Computed values

Task: estimate the r2SCAN+SOC result for La$_{3}$RhPt$_{2}$In$_{3}$(10-10) (space group No. 189) (19.9 Å slab) (remark: doubtful: it includes the strain energy of another functional's geometry).
Answer: surface energy 1.17 J/m2

Q: What does optPBE-vdW give for a neutral Zn self-interstitial in BaSrZn$_{2}$ (space group No. 160) (supercell size: 28 atoms, reference: pure elements) (remark: doubtful: it includes the strain energy of another functional's geometry)?
A: The formation energy is -0.22 eV.

Q: What does optB88-vdW give for SnSi (space group P21)?
A: The median energy of the optical transitions is 1.783 eV.

Task: estimate the r2SCAN meta-GGA result for Cd incorporated on the Mg sublattice in MgPt$_{2}$Ga (space group No. 139) (substituted fraction x = 1/8).
Answer: lattice constant a 4.066 Å, lattice constant c 7.286 Å, mean distance from the doped site to its 12 nearest neighbours 2.819 Å and change in volume per atom 0.871 %

Q: What does HSE06 hybrid DFT give for YCoSn(100) (space group No. 62) (7.2 Å slab) (remark: doubtful)?
A: The electron affinity is 4.14 eV.

Q: What does DFT (PBEsol) give for CrPtPd$_{6}$ (space group No. 123)?
A: The density of states within about 0.4 eV of the Fermi level is 1.358 states/eV per atom, the spin polarisation near the Fermi level is 30.02 % and the largest spin moment on one atom is 2.676 μB.

Q: What does r2SCAN meta-GGA give for a neutral O monovacancy (site 4 of 4) in K$_{2}$TiNbO$_{6}$ (space group No. 99) (supercell size: 30 atoms, reference: pure elements) (remark: doubtful)?
A: The formation energy is -0.21 eV.

Task: estimate the rVV10 result for InGaAsSb (space group No. 31).
Answer: calculated gap between filled and empty levels 0.000 eV

Task: estimate the r2SCAN meta-GGA result for Se substituting for O (site 1 of 4) in Ba2Nb5O9 (space group P4/mmm) (1 in 18).
Answer: lattice constant a 4.285 Å, lattice constant c 12.14 Å, mean distance from the doped site to its 4 nearest neighbours 2.376 Å and change in volume per atom 4.199 %

Task: estimate the r2SCAN meta-GGA result for Ag incorporated on the Zn sublattice (site 1 of 2) in Mg$_{3}$Cd$_{2}$Zn$_{2}$O$_{7}$ (space group No. 8) (substituted fraction x = 1/6).
Answer: net spin moment of the cell 1 μB and largest spin moment on one atom 0.337 μB

Task: estimate the DFT-LDA result for the (10-10) surface of La3FeAl3Si2 (space group P-62m) (12.2 Å film) (remark: doubtful: it includes the strain energy of another functional's geometry).
Answer: surface energy 1.21 J/m2

Task: estimate the HSE06 hybrid DFT result for the (100) surface of Si2CGe (space group Fmm2) (7.0 Å film).
Answer: ionization potential 5.37 eV

Q: What does r2SCAN meta-GGA give for neutral Cu at an interstitial site in CdZn$_{3}$Te$_{4}$ (space group No. 160) (simulation box of 32 atoms)?
A: The calculated widest gap near the Fermi level is 1.197 eV and the calculated gap between filled and empty levels is 0.000 eV.

Q: What does DFT (PBEsol) give for InAl$_{3}$P$_{2}$Sb$_{2}$ (space group No. 160)?
A: The calculated widest gap near the Fermi level is 0.445 eV and the calculated gap between filled and empty levels is 0.445 eV.

Task: estimate the DD-r2SCANH result for Ag substituting for Mo in alpha-MoO3 (space group Pnma) (12.5% Ag).
Answer: calculated gap between filled and empty levels 1.588 eV, net spin moment of the cell 3 μB and largest spin moment on one atom 1.021 μB

Q: What does r2SCAN+D3(BJ) give for a neutral S vacancy (site 2 of 5) in Ta2W3S5Se5 (space group Cm) (30-atom cell)?
A: The density of states within about 0.4 eV of the Fermi level is 0.289 states/eV per atom.